| crystal | symmetry | case | functional | result |
|---|---|---|---|---|
| Nb2Ga2GeSi | Pm | (21-4) surface | DFT-r2SCAN | surface energy σ 1.69 J/m² |
| Li₂Ni₅O₆ | P3̄m1 | - | r2SCANh | volume per atom 8.8 Å3/atom |
| AgAuAl₂O₄ | P6̄m2 | - | DFT-r2SCAN | bulk modulus B0 184 GPa |
| NbPd₃ | P6₃/mmc | - | DFT-r2SCAN | magnetization M 0.00 μ_B/atom |
| RbAlTh2Ti2O10 | P21/c | - | DFT-PBEsol | formation energy from the elements -3.27 eV/atom |
| LiCu₂PSe₄ | I4̄ | - | DFT-PBEsol | ρ 4.87 g/cm3; E_compound − E_competing phases 40 meV per atom |
| LiMg7AlV6O15 | P1 | - | r2SCAN+U | formation energy from the elements -2.65 eV/atom |
| Y₄CoIr₃Al₄ | Pm | - | DFT-r2SCAN | ρ 8.07 g/cm3; E_compound − E_competing phases 43 meV per atom; atomization energy per atom 5.59 eV/atom; total DOS at the Fermi energy 0.46 per eV per atom |
| Hf₄Nb₂Pt₆In₄SnSb | C2 | - | DFT-r2SCAN | E_compound − E_competing phases 24 meV per atom; total DOS at the Fermi energy 0.70 per eV per atom |
| BiSb2As | R3m | - | r2SCAN+D4 | formation energy from the elements 0.00 eV/atom |
| Al2SbAs | Pmn21 | - | HSEsol | volume per atom 25.5 Å3/atom |
| La₄Ir₉B₂ | P3̄m1 | - | r2SCAN+rVV10 | formation energy from the elements -0.75 eV/atom |